compound  space group  method  result
orthorhombic HfTa₈MoGa₂  Cccm, #66  DFT-r2SCAN  average volume per atom 17.5 Å^3/atom
rocksalt scandium antimonide  -  r2SCAN+rVV10  shear modulus 42 GPa; elastic modulus 106 GPa
orthorhombic CsKIn₂Sb₈  Pmn2₁, #31  r2SCAN+rVV10  average volume per atom 36.4 Å^3/atom
monoclinic Na₄SnGeBr₂Cl₆  Cm, #8  r2SCAN+rVV10  pressure derivative of the average refractive index (dn/dP) 96.42 10⁻³ per GPa; max. stress optical coefficient (SOC) 157.99 per TPa; maximum acousto-optic figure of merit M2 for longitudinal waves 1334.96 10⁻¹⁵ s³/kg; largest Brillouin scattering figure of merit n⁷p²/ρv 11031 10⁻⁹ m² s/kg